Calculated properties

When Al3Ir2 (space group Immm) is calculated with r²SCAN, from the Fermi surface, the mean plasma frequency is 4.78 eV.

We ran r²SCAN, from the Fermi surface on Al3Ga3Zn5 (space group R3m) and found that its mean plasma frequency is 8.42 eV.

We ran r²SCAN, from the Fermi surface on cubic NiP2 (space group Pa-3) and found that its mean plasma frequency is 0.78 eV.

We ran r²SCAN, from the Fermi surface on InBi2O6 (space group P42/mnm) and found that its mean plasma frequency is 2.59 eV.

We ran r²SCAN+rVV10, from the Fermi surface on ZnGaAl2 (space group P4/mmm) and found that its mean plasma frequency is 11.87 eV.

When Y2TiN3 (space group P63/mmc) is calculated with r²SCAN, from the Fermi surface, the mean plasma frequency is 3.54 eV.

When Ga16Ni7Sc6 (space group Fm-3m) is calculated with r²SCAN, from the Fermi surface, the mean plasma frequency is 2.36 eV.

When Pt2Ti3LiO (space group Fd-3m) is calculated with r²SCAN, from the Fermi surface, the mean plasma frequency is 2.12 eV.